According to r2SCAN+rVV10//rev-vdW-DF2, CF3/Ru(0001) (remark: the same calculation in rev-vdW-DF2 missed its lab check) has a formation energy (against HF(g), CH4(g) and H2(g)) of 2.03 eV.

According to LAK on r2SCAN geometries, an O atom (bonded to 1 In, 1 Ga and 1 Zn; 3.65 Å from the defect) at interstitial H (charge -1; as a hydroxyl; nearest metals Zn at 2.5 Å, Zn at 2.5 Å, Zn at 3.2 Å, Ga at 3.6 Å and In at 3.6 Å) in InGaZnO4 (amorphous, low density, 4.75 g/cm³) (remark: such values missed their lab check; a learned potential made the glass; metals trap two of the electrons, and in HSE06 such forms are almost never as stable as charge +1) has a quadrupole coupling C_Q of ¹⁷O of 3.80 MHz.